| Formula | Space group | Case | Theory | Remark | Result | experiment |
|---|---|---|---|---|---|---|
| W3GeSi5 | Fmm2 | [001] axis strained uniaxially by -2% | DFT (r2SCAN) | doubtful | D(E) averaged from about 0.2 eV below to about 0.2 eV above EF 0.071 states/eV per atom | - |
| Fe2P-type Pd2Ge | - | biaxial ε∥ = +1.5%, (0001) plane | r2SCAN+rVV10 | - | D(E) averaged from about 0.2 eV below to about 0.2 eV above EF 0.210 states/eV per atom | - |
| Ge2Ga2Te5 | P-3m1 | - | MS2 | - | D(E) averaged from about 0.2 eV below to about 0.2 eV above EF 0.352 states/eV per atom | - |
| NbRuO4 | Cmmm | - | TPSS | - | D(E) averaged from about 0.2 eV below to about 0.2 eV above EF 0.646 states/eV per atom | - |
| WTiO4 | Cmmm | - | TPSS | - | D(E) averaged from about 0.2 eV below to about 0.2 eV above EF 0.584 states/eV per atom | - |
| Hf4ZrC2N3 | Imm2 | +1.5% biaxial strain in the (001) plane | DFT (PBE) | - | D(E) averaged from about 0.2 eV below to about 0.2 eV above EF 0.247 states/eV per atom; energy relative to the unstrained structure 8.940 meV per atom; direction-averaged in-plane stress σip (positive for tension) 7.840 GPa | - |
| SnRuPb2O6 | P4/mmm | - | DFT (PBEsol) | - | D(E) averaged from about 0.2 eV below to about 0.2 eV above EF 0.376 states/eV per atom | - |
| Sn2GeSi | Pmm2 | -2.25% uniaxial strain along [100], other dimensions held | DFT (PBEsol) | doubtful | D(E) averaged from about 0.2 eV below to about 0.2 eV above EF 0.086 states/eV per atom | - |
| Hf2Nb3C2N3 | Imm2 | - | LAK | - | D(E) averaged from about 0.2 eV below to about 0.2 eV above EF 0.397 states/eV per atom | - |
| AgNbZrLi | Pmm2 | biaxial ε∥ = -1%, (100) plane | DFT (PBE) | - | D(E) averaged from about 0.2 eV below to about 0.2 eV above EF 0.933 states/eV per atom; direction-averaged in-plane stress σip (positive for tension) -1.522 GPa | - |
| TaSbS5 | I4mm | - | optB86b-vdW | - | D(E) averaged from about 0.2 eV below to about 0.2 eV above EF 0.436 states/eV per atom | - |
| PdCo2Fe | Pmmm | - | DFT (PBE) | - | D(E) averaged from about 0.2 eV below to about 0.2 eV above EF 0.953 states/eV per atom; ⟨vF⟩ 2.937 10⁵ m/s; spin polarisation in the vicinity of the Fermi level -68.07 %; largest atomic spin magnetic moment 2.617 μB | - |
| In2Mn6CN | P4/mmm | -1.5% biaxial strain in (001), no Poisson relaxation | DFT (PBEsol) | - | D(E) averaged from about 0.2 eV below to about 0.2 eV above EF 0.768 states/eV per atom; spin polarisation in the vicinity of the Fermi level -32.15 %; largest atomic spin magnetic moment 1.183 μB; direction-averaged in-plane stress σip (positive for tension) -9.230 GPa | - |
| Ru4WNbTa2 | P4mm | under 4 GPa pressure | DFT (r2SCAN) | - | D(E) averaged from about 0.2 eV below to about 0.2 eV above EF 0.846 states/eV per atom | - |
| ZnSiN2 | P-6m2 | - | PBE+D3(BJ) | - | D(E) averaged from about 0.2 eV below to about 0.2 eV above EF 0.273 states/eV per atom; ⟨vF⟩ 4.988 10⁵ m/s | - |
| α-Ta2C | P-3m1 | +2% biaxial strain in (0001), no Poisson relaxation | MS2 | - | D(E) averaged from about 0.2 eV below to about 0.2 eV above EF 0.242 states/eV per atom; ⟨vF⟩ 4.179 10⁵ m/s; energy relative to the unstrained structure 21.43 meV per atom; direction-averaged in-plane stress σip (positive for tension) 12.25 GPa | - |
| AlMn3C | Pm-3m | - | DFT (PBEsol) | - | D(E) averaged from about 0.2 eV below to about 0.2 eV above EF 0.736 states/eV per atom; spin polarisation in the vicinity of the Fermi level -38.38 %; largest atomic spin magnetic moment 1.288 μB | ordered moment 1.25 μB (perovskite type, for Mn) |
| V3Te4 | C2/m | at the lattice parameters of V3Se4 | DFT (PBEsol) | - | D(E) averaged from about 0.2 eV below to about 0.2 eV above EF 0.726 states/eV per atom | - |
| RhSr2O4 | I4/mmm | under 9 GPa pressure | DFT (r2SCAN) | - | D(E) averaged from about 0.2 eV below to about 0.2 eV above EF 0.284 states/eV per atom; spin polarisation in the vicinity of the Fermi level -85.61 %; largest atomic spin magnetic moment 0.695 μB | - |
| CuSc | Pm-3m | at the lattice parameters of ScAg | DFT (LDA) | - | D(E) averaged from about 0.2 eV below to about 0.2 eV above EF 0.759 states/eV per atom; ⟨vF⟩ 4.491 10⁵ m/s; isotropic shear modulus μ (Hill approximation) 30.13 GPa; Hill-averaged Young's modulus 75.74 GPa; single-crystal elastic constant C11 88.93 GPa; single-crystal elastic constant C12 33.51 GPa | - |
| AlNbHfLu | Pmm2 | - | DFT (PBEsol) | - | D(E) averaged from about 0.2 eV below to about 0.2 eV above EF 1.293 states/eV per atom; ⟨vF⟩ 2.535 10⁵ m/s | - |
| RuZrSr2O6 | C2/m | - | LDA (VWN) | - | D(E) averaged from about 0.2 eV below to about 0.2 eV above EF 0.303 states/eV per atom; spin polarisation in the vicinity of the Fermi level -81.11 %; largest atomic spin magnetic moment 1.231 μB | - |
| InMgP2C2 | Pmm2 | - | DFT (LDA) | doubtful | D(E) averaged from about 0.2 eV below to about 0.2 eV above EF 0.293 states/eV per atom | - |
| ZrSe2 | Fm-3m | - | DFT (PBE) | doubtful | D(E) averaged from about 0.2 eV below to about 0.2 eV above EF 0.481 states/eV per atom | - |